Computed values

formula & system & theory & remark & result \\
\hline
OH-terminated α-Al$_{2}$O$_{3}$(0001) with 15.3 bridging OH nm⁻² & band of the rock of CH3 bonded to Al (the 2nd highest in wavenumber of 3 such; 4 modes per cell) at the reacting site after the step O-SiMe3* + Al2Me6 → O-Al2Me5* + SiMe4 (earlier: SiMe3(NMe2) binds at O-H and loses NMe2 as HNMe2), cell area 1.4 nm² & PBEsol & not checked against measurements; the product may have lower forms; rough, from few k-points & I$_{IR}$ per cell (in-plane, x + y) 420 km/mol \\
clean Rh(111) surface & surface Rh atom (bonded to 9 Rh, and to C of the adsorbate; 0.2 Å above the adsorbate-free surface's top heavy atom; one of 2 alike) beside the adsorbed product of the step ZnEt* → Zn* + Et* (earlier: ZnEt2 dissociates at its bond to Et), adsorbed at an areal density of 1.01/nm² & r2SCAN+rVV10 & the product may have lower forms & minimum Rh–Rh bond length 2.67 angstrom; largest bond length d(Rh–Rh) 2.76 angstrom; length of the Rh-C bond to the adsorbed species 2.08 angstrom \\